Computed values

At the DFT (r2SCAN) level, BSCCO-2223 (Sr2Ca2Bi2Cu3O10) shows a Cu–O nearest-neighbor distance of 1.87 Å, a Bi–O nearest-neighbor distance of 2.03 Å, a Ca–O nearest-neighbor distance of 2.44 Å and a Sr–O nearest-neighbor distance of 2.60 Å.

At the DFT (r2SCAN) level, Sr5CaMg6 (Immm) shows an elastic constant C44 of 21.5 GPa, an elastic constant C55 of 5.5 GPa and an elastic constant C66 of 21.3 GPa.

At the DFT (r2SCAN) level, Y2AgAl (P4/mmm) shows a real part of the dielectric function at 633 nm of -3.8 and an imaginary part of the dielectric constant at a wavelength of 633 nm of 23.

According to DFT (r2SCAN), Sr2Au4ZnGe3 (P-4m2) has a reflectance (λ = 450 nm) of 55 %, a reflectance (λ = 550 nm) of 58 %, a reflectance (λ = 633 nm) of 52 % and a reflectance (λ = 650 nm) of 51 %.